HfNbRuZn (space group I4/mmm) / HISS / density of states within about 0.2 eV of the Fermi level 0.430 states/eV per atom
2H-tantalum(IV) sulfide (space group P63/mmc) / rev-vdW-DF2 / density of states within about 0.2 eV of the Fermi level 0.784 states/eV per atom
Au3AlGa2Se6 (space group C2/m) / r2SCAN meta-GGA (remark: doubtful: the cells may differ in a second way, such as a distortion that only some of them made, so their differences needn't come from the stated change) / energy of mixing from AuAlSe2 and AuGaSe2 in the R-3m structure 0.767 meV/atom
Ba2WO4 (space group I4/mmm) / r2SCAN meta-GGA (remark: without LO-TO splitting) / highest zone-center phonon 599 cm⁻¹
niobium gallium carbide MAX phase, +2.4% biaxial strain parallel to (11-20) / HSE06 hybrid DFT / calculated band gap 0.00 eV
Ba2Cu2O3 (space group C2/m) / DFT (PBEsol) / mean electronic relative permittivity 4.646 / long-wavelength refractive index (mean over directions) 2.155
HfVSnS6 (space group R3) / vdW-DF2 / formation energy -1.09 eV per atom
YAu (space group Cmcm), in the unit cell of YPd / HSE06 hybrid DFT / calculated band gap 0.00 eV